First-principles data

## GeCSi10 (space group P1, no. 1), boron substitutional on silicon (BSi) (site 7 of 10), 1 out of 30
WC results
calculated energy separation between the highest filled and lowest empty states: 0.000 eV

## CdHgSeTe (space group Pmm2, no. 25), antimony substitutional on tellurium (SbTe), with 25% antimony
GGA-PBEsol results
calculated energy separation between the highest filled and lowest empty states: 0.000 eV

## Cu2InGaO4 (space group Pnnm), Cl substituting for O (next to 1 Cu, 1 Ga and 2 In), 12.5% Cl
GGA-PBEsol results
calculated energy separation between the highest filled and lowest empty states: 0.000 eV

## Ga2In2SSe3 (space group P3m1, no. 156), neutral vacancy on the selenium sublattice (VSe) (site 3 of 3), simulation box of 32 atoms
HSE06 hybrid DFT results
calculated energy separation between the highest filled and lowest empty states: 0.501 eV

## GeSb2Se4, neutral selenium-on-germanium antisite defect (SeGe) in a sheet, simulation box of 28 atoms
GGA-PBE results
calculated energy separation between the highest filled and lowest empty states: 0.106 eV

## GaBP2 (space group P3m1, no. 156), sulfur substitutional on phosphorus (SP) (next to 3 B and 1 Ga), doped at 1 in 18, biaxially strained by +0.5% in the (0001) plane
optB88-vdW results
remark: doubtful: the moment doesn't fit the electron count, so bands are partly filled on this k-mesh
calculated energy separation between the highest filled and lowest empty states: 0.000 eV

## Sb3GaSe4Te2, bromine substitutional on selenium (BrSe) (site 1 of 4) in a sheet, 1 out of 8
HSE06 hybrid DFT results
calculated energy separation between the highest filled and lowest empty states: 0.000 eV

## Si (space group I41/amd), neutral Cu interstitial, under -0.8% of biaxial strain in the (001) plane, 32-atom cell
RPBE results
calculated energy separation between the highest filled and lowest empty states: 0.000 eV

## Ga4InPAs4 (space group Cm, no. 8), zinc substitutional on gallium (ZnGa) (site 2 of 4), with 12.5% zinc
GGA-PBE results
calculated energy separation between the highest filled and lowest empty states: 0.000 eV

## Ga2S2Te (space group I4_1md, no. 109), neutral vacancy on the gallium sublattice (VGa), simulation box of 30 atoms
GGA-PBE results
calculated energy separation between the highest filled and lowest empty states: 0.000 eV

## Al2GaInN4 (space group Pm, no. 6), carbon substitutional on nitrogen (CN) (next to 3 Al and 1 Ga), with 6.25% carbon
GGA-PBE results
calculated energy separation between the highest filled and lowest empty states: 0.054 eV

## CuBiSeO (space group P4/nmm, no. 129), neutral vacancy on the selenium sublattice (VSe), simulation box of 32 atoms
WC results
calculated energy separation between the highest filled and lowest empty states: 0.091 eV

## cubic antiperovskite SnSr3O, phosphorus substitutional on tin (PSn), 1 out of 7
DFT-LDA results
calculated energy separation between the highest filled and lowest empty states: 0.000 eV

## SiGe (space group P-3m1, no. 164), neutral germanium-on-silicon antisite defect (GeSi) (next to 4 Si), 32-atom simulation cell, -1.2% equibiaxial strain parallel to (0001)
DFT-LDA results
calculated energy separation between the highest filled and lowest empty states: 0.094 eV

## Ge9Si (space group R3m, no. 160), phosphorus substitutional on germanium (PGe) (site 8 of 9), with 11.1% phosphorus
DFT-LDA results
calculated energy separation between the highest filled and lowest empty states: 0.000 eV

## Mo2S3Te (space group P3m1, no. 156)
DFT-LDA results
calculated energy separation between the highest filled and lowest empty states: 0.177 eV

## InGa2Al2As5 (space group R3m), Sn substituting for Ga (site 1 of 2), 25% Sn
r2SCAN meta-GGA results
calculated energy separation between the highest filled and lowest empty states: 0.000 eV

## GaInPSb (space group Pmm2, no. 25), neutral phosphorus-on-antimony antisite defect (PSb), (001) biaxial strain ε = -1.6% (indexed on the ordered crystal's axes), 32 atoms per cell
GGA-PBE results
calculated energy separation between the highest filled and lowest empty states: 0.000 eV

## SnSiO4 (space group P2_1, no. 4), nitrogen substitutional on oxygen (NO) (site 3 of 8), 1 out of 16
HSE06@PBE results
calculated energy separation between the highest filled and lowest empty states: 2.819 eV
largest local spin magnetic moment μ_spin: 0.278 μ_B

## MoW2Si6 (space group C222, no. 21), vanadium substitutional on molybdenum, 1 out of 4
revTPSS results
calculated energy separation between the highest filled and lowest empty states: 0.000 eV

## CuPt-ordered In2PAs (space group R3m, no. 160)
GGA-PBE results
calculated energy separation between the highest filled and lowest empty states: 0.062 eV

## AlIn5As6 (space group P1, no. 1)
vdW-DF results
calculated energy separation between the highest filled and lowest empty states: 0.068 eV

## Zn2Mg3O5 (space group I4/mmm, no. 139), indium substitutional on zinc (InZn), with 25% indium
HSE03 results
calculated energy separation between the highest filled and lowest empty states: 0.000 eV

## Sn2Ge3SiN8 (space group Pm, no. 6), neutral vacancy on the tin sublattice (VSn) (site 2 of 2), simulation box of 28 atoms
HSEsol results
calculated energy separation between the highest filled and lowest empty states: 0.904 eV
largest local spin magnetic moment μ_spin: 0.619 μ_B

## HgS (mercury(II) sulfide) (space group P6_3mc, no. 186)
PBE+D4 results
calculated energy separation between the highest filled and lowest empty states: 0.000 eV

## MoSSe (space group P-1, no. 2), indium substitutional on molybdenum (InMo) (site 1 of 2), 1 out of 8
vdW-DF-cx results
calculated energy separation between the highest filled and lowest empty states: 0.000 eV

## Sn2Ge7Si3 (space group P3m1, no. 156), indium substitutional on tin (InSn) (next to 4 Ge), with 16.7% indium
DFT-LDA results
calculated energy separation between the highest filled and lowest empty states: 0.000 eV

## SnSiGe2 (space group P-4m2, no. 115)
BLYP results
calculated energy separation between the highest filled and lowest empty states: 0.000 eV

## Ge5Si3 (space group Cm, no. 8), aluminum substitutional on germanium (AlGe) (site 3 of 5), 1 out of 20
GFN1-xTB (tight binding) results
calculated energy separation between the highest filled and lowest empty states: 0.000 eV

## trigonal Te (space group P3221), Sb substituting for Te, 5.56% Sb
DFT-LDA results
calculated energy separation between the highest filled and lowest empty states: 0.000 eV

## Ge2BiSbS5 (space group R3m, no. 160), neutral antimony-on-bismuth antisite defect (SbBi), simulation box of 36 atoms
vdW-DF results
calculated energy separation between the highest filled and lowest empty states: 0.033 eV

## AlGa2As2Sb (space group P3m1, no. 156), tin substitutional on aluminum (SnAl), 1 out of 4
GGA-PBEsol results
calculated energy separation between the highest filled and lowest empty states: 0.000 eV